Simulation summary

compound & space group & system & functional & remark & result \\
\hline
Sc6Ir3RhCu2 & Cm & - & LDA & doubtful: it includes the strain energy of another functional's geometry & enthalpy of mixing ΔH_mix from the Cmmm end members Sc3Ir2Cu and Sc3Rh2Cu -2.845 meV atom⁻¹ \\
ordered Hf0.5Zr0.5O2 & I41md & neutral Cu in an interstitial position (Cu_i), 24-atom supercell, referenced to the pure elements & r²SCAN & - & E_f 5.66 eV \\
FeCo6Pd2 & C2/m & - & MACE-MPA-0 (machine-learned potential) & - & VRH shear modulus G 85.84 GPa; modulus of elasticity (Hill average) 221.2 GPa; VRH Poisson's ratio 0.289; longitudinal acoustic velocity (polycrystalline average) 5.561 km s⁻¹; transverse wave speed c_T in a polycrystalline solid 3.031 km s⁻¹; elastic Debye temperature θ_D 436.2 K \\
La3Pt2Ge4 & C2/m & (010) surface, 8.7 Å slab & r2SCAN+D3(BJ)-ATM & - & work function φ 3.68 eV \\
Ni5AgIn9 & P31m & - & AM05 & - & average DOS within approximately ±0.4 eV of the Fermi level 0.311 states/eV per atom \\
Ge2As2Te5 & P-3m1 & Ag atom occupying a Te lattice site (Ag_Te) (next to 3 As), 1 out of 20 & SCAN+rVV10 & - & ΔE_sub 1.07 eV \\
Ni5SnSe2 & I4/mmm & - & PBEsol+DMFT & - & maximum PM-phase persistent d-shell moment 0.099 μ_B; largest equal-time local magnetic moment of any d shell 1.019 μ_B; quasiparticle mass renormalisation 1.420 \\
ZrRu6P4 & P-6m2 & neutral Ru-site vacancy (V_Ru) (4-fold site), 33-atom supercell, referenced to the pure elements & HSE06 & doubtful: it includes the strain energy of another functional's geometry & E_f 2.12 eV \\
Ca3Au4Zn2In2 & P-3m1 & neutral Zn interstitial (Zn_i), 33-atom supercell, referenced to the pure elements & HSE06 & doubtful: it includes the strain energy of another functional's geometry & E_f 0.06 eV \\
HfIrRhNi & Pmmm & neutral Rh on the Ni site (Rh_Ni), 32-atom supercell, referenced to the pure elements & PBEsol & - & E_f -0.30 eV \\
MnNi3Ga2 & P-3m1 & - & PBEsol+DMFT & - & calculated band gap 0.00 eV \\
NaBa2RuO6 & - & slab cut parallel to the (110) plane, roughly 12 angstroms thick & HSE06 & - & E_vac − E_VBM 5.81 eV \\
Ga2Al4N3P3 & P3m1 & Sn atom occupying a P lattice site (Sn_P) (next to 4 Ga), 1 out of 12 & PBEsol & doubtful & ΔE_sub 2.27 eV \\
Zr3SnO8 & P-43m & - & AM05 & - & volume per atom 11.2 A^3/atom \\
Y4GaAu3 & Cm & - & r²SCAN & doubtful: the cell and its end members may not have kept one structure & enthalpy of mixing ΔH_mix from the Cmcm end members YGa and YAu 26.03 meV atom⁻¹ \\
Sc5Ir4Pd & P4/mmm & (110) surface, 6.7 Å film & LDA & doubtful: it includes the strain energy of another functional's geometry & surface formation energy 2.29 J/m² \\